[HISS] Ga dangling-bond centre with two As and one O neighbours near the interface of Al2O3 and cation-terminated In0.5Ga0.5As(001), 0.5 Å into the In0.5Ga0.5As from interface 2, the lower cation-terminated (001) face of In0.5Ga0.5As against Al2O3, total charge -1, reaction: Ga-H + H in a bond of the channel → bare Ga + H2 (remark: one path at one site in one model; the bonds that change differ from those named; not checked against measurements): energy of the initial state relative to the neutral dangling bond alone, H2 in the gas and an electron at the conduction edge of In0.5Ga0.5As = -0.09 eV, energy of the transition state relative to the neutral dangling bond alone, H2 in the gas and an electron at the conduction edge of In0.5Ga0.5As = 1.03 eV, energy of the final state relative to the neutral dangling bond alone, H2 in the gas and an electron at the conduction edge of In0.5Ga0.5As = 0.29 eV